First-principles data

With HSE06, we obtain for hydrogen replacing nitrogen in beta-silicon nitride [P6_3/m, #176] (2c position of the N sublattice (on the triad axis), uncharged defect, H displaced from the site on relaxation) (remark: its small supercell probably lowers the symmetry; rough, as an atom is too loosely held to be harmonic) a H–Si stretching force constant for the nearest Si among the neighbors of H and of its initial site of 20.1 eV/Å², a longitudinal force constant between H and the 2nd nearest of the Si atoms neighboring it or its starting site of 0.1 eV/Å², a k_stretch(H–Si) for the 3rd closest Si to H among those adjacent to it or to its initial site of 0.7 eV/Å², a H–N stretching force constant for the nearest N among the neighbors of H and of its initial site of 2.2 eV/Å² and a longitudinal force constant between H and each of the 2nd to 3rd nearest N atoms neighboring it or its starting site of 1.9 eV/Å².